First-principles data

GeO6Si2 in C2, no. 5, neutral germanium on the silicon site (Ge(Si)), 36-atom simulation cell, with respect to the elemental phases; DFT (PBE); formation enthalpy: 3.61 eV
NbO4Ta in Cm, no. 8, two-dimensional (2D) nanosheet, 1 layer thick; PBE+D3(BJ); E_f: -2.20 eV per atom
O4SbV(100) slab in I-4m2, no. 119, 3.9 Å thick film; DFT (PBEsol); mean NN distance: 1.799 Å; separation of the film's two opposite outermost atomic planes: 3.725 Å; minimum interatomic distance: 1.581 Å
TaNbO5 in Pm, neutral O vacancy (site 5 of 5), 28-atom cell, from the pure elements; DFT (PBE); formation enthalpy: 5.71 eV
alpha-Pt2Si, nickel substituting for platinum (Ni(Pt)), site fraction 1/16; PET-OMat-S (machine-learned potential); ΔE_sub: 0.52 eV
Hf2S8SnTi in Cm, no. 8, two-dimensional (2D) nanosheet, 2-layer stack; DFT (r2SCAN) (remark: doubtful); EA: 5.75 eV
HfSnO4 in Cmmm, (010) surface, 13.8 Å film; DFT (PBE); mean NN distance: 2.038 Å; separation of the film's two opposite outermost atomic planes: 13.27 Å; minimum interatomic distance: 1.984 Å
InO7ScSi2 in C2, no. 5; DFT (PBEsol); average high-frequency dielectric constant: 3.546